Simulation summary

Crystal, Space group, Theory, Result
Ga2AlSbAs2, P3m1, MACE-MPA-0 (machine-learned potential), Voigt–Reuss–Hill shear modulus 26.89 GPa; aggregate Young's modulus Y (VRH) 69.46 GPa; elastic stiffness constant C11 96.44 GPa; elastic stiffness constant C12 35.98 GPa; elastic stiffness constant C13 30.75 GPa; elastic stiffness constant C33 111.9 GPa
WZrC2, P3m1, MACE-MPA-0 (machine-learned potential), Voigt–Reuss–Hill shear modulus 25.21 GPa; aggregate Young's modulus Y (VRH) 72.46 GPa; elastic stiffness constant C11 249.2 GPa; elastic stiffness constant C12 238.7 GPa; elastic stiffness constant C13 140.8 GPa; elastic stiffness constant C33 227.5 GPa
wurtzite SiGe, -, DFT-PBEsol, Voigt–Reuss–Hill shear modulus 56.71 GPa; aggregate Young's modulus Y (VRH) 138.0 GPa; ΔE (vs. P3m1 phase) 9.89 meV per atom
MnWAl2, P4/mmm, PET-OMat-S (machine-learned potential), Voigt–Reuss–Hill shear modulus 72.18 GPa; aggregate Young's modulus Y (VRH) 184.2 GPa; elastic stiffness constant C11 178.8 GPa; elastic stiffness constant C12 94.77 GPa; elastic stiffness constant C13 120.4 GPa; elastic stiffness constant C33 226.2 GPa
Be3ZnO4, I-42m, r2SCAN+rVV10, Voigt–Reuss–Hill shear modulus 114.7 GPa; aggregate Young's modulus Y (VRH) 289.9 GPa; elastic stiffness constant C11 314.9 GPa; elastic stiffness constant C12 153.5 GPa; elastic stiffness constant C13 158.3 GPa